Calculated properties

Formula	Symmetry	System	Theory	Remark	Formation energy [eV]
tetragonal AgMg6Rh	I4/mmm	neutral Rh-on-Mg antisite defect (13-fold site), 72 atoms per supercell, pure elements as reference	DFT-HSE06	doubtful: it includes the strain energy of another functional's geometry	-0.1
rhombohedral C4MoNbTi6	R3m	neutral Ti vacancy (site 2 of 2), 24 atoms per supercell, pure elements as reference	DFT-PBEsol	-	4.4
triclinic As2SSe2	P-1	neutral Li in an interstitial position, 50 atoms per supercell, pure elements as reference	BEEF-vdW	doubtful: it includes the strain energy of another functional's geometry	-1.2
tetragonal HfSi2Ti2	P4/mbm	neutral Hf-on-Ti antisite defect, 30 atoms per supercell, pure elements as reference	PET-OMat-S (machine-learned potential)	-	0.1
CsNiBr3	P63/mmc	neutral H interstitial, 30-atom cell, from the pure elements	GAM	doubtful: it includes the strain energy of another functional's geometry	0.9
tetragonal La2Nb2O5S2	I4/mmm	neutral S vacancy, 33 atoms per supercell, pure elements as reference	optB88-vdW	doubtful: it includes the strain energy of another functional's geometry	4.3
tetragonal FeGe2RuSr	I-4m2	neutral Sr vacancy, 25 atoms per supercell, pure elements as reference	MACE-MPA-0 (machine-learned potential)	-	3.2
hexagonal MoPt5	P-62m	neutral Pt vacancy (next to 3 Mo and 9 Pt), 36-site supercell, μ_Pt at the Pt-rich limit	DFT-r2SCAN	-	1.3
tetragonal Pd5SnY	P4/mmm	neutral Pd vacancy (12-fold site), 28 atoms per supercell, pure elements as reference	PET-OMat-S (machine-learned potential)	-	1.7
tetragonal Al4Ca2CuPt3	P-4m2	neutral Al-on-Pt antisite defect (4-fold site), 30 atoms per supercell, pure elements as reference	DFT-r2SCAN	-	2.0
tetragonal As4Cu3La2Pd	P-4m2	neutral Pd-on-Cu antisite defect (5-fold site), 30 atoms per supercell, pure elements as reference	SevenNet-0 (machine-learned potential)	-	-0.7
ScCoCuIn	F-43m	neutral In-on-Cu antisite, 32-atom cell, from the pure elements	BEEF-vdW	doubtful: it includes the strain energy of another functional's geometry	1.5
Ti4ZnInO2	P-6m2	neutral Ti-on-In antisite, 32-atom cell, from the pure elements	DFT-PBEsol	-	-0.3
Sc6NiGa2	P-62m	neutral Ga-on-Sc antisite (13-fold site), 27-atom cell, from the pure elements	PET-OMat-S (machine-learned potential)	-	-0.2
cubic RhSbV	F-43m	neutral vanadium vacancy, 24 atoms per supercell, pure elements as reference	DFT-r2SCAN	doubtful	0.4
monoclinic Cu3Pt4W	C2/m	neutral Pt vacancy, 32 atoms per supercell, pure elements as reference	DFT-HSE06	doubtful: it includes the strain energy of another functional's geometry	2.6
Pd5Se2Sn	-	neutral Se-on-Sn antisite defect in a sheet, 32 atoms per supercell, pure elements as reference	DFT-PBEsol	-	2.5
tetragonal CN2NbTi2	I4mm	neutral N vacancy (next to 4 Nb and 2 Ti), 54 atoms per supercell, pure elements as reference	DFT-r2SCAN	-	2.4
trigonal Pt3SSe7Sn	P3m1	neutral Pt vacancy (site 1 of 3), 36 atoms per supercell, pure elements as reference	HSE06+D3(BJ)	doubtful: it includes the strain energy of another functional's geometry	3.9
tetragonal GaPt4Sc5	P4/mmm	neutral Sc-on-Pt antisite defect (site 2 of 2), 40 atoms per supercell, pure elements as reference	OFR2	doubtful: it includes the strain energy of another functional's geometry	2.4
hexagonal SSn3Zr5	P63/mcm	neutral S vacancy, 36 atoms per supercell, pure elements as reference	DFT-r2SCAN	-	2.9
orthorhombic Co2Fe11NiPt2	Pmm2	neutral Co vacancy (site 1 of 2), 32 atoms per supercell, pure elements as reference	DFT-r2SCAN	-	1.6
LaAu9Zn3	P-1	neutral La-on-Au antisite (12-fold site), 26-atom cell, from the pure elements	DFT-HSE06	doubtful: it includes the strain energy of another functional's geometry	0.0
AuSb2F12	P-1	neutral F vacancy (site 4 of 6), 30-atom cell, from the pure elements	DFT (LDA)	doubtful: it includes the strain energy of another functional's geometry	2.8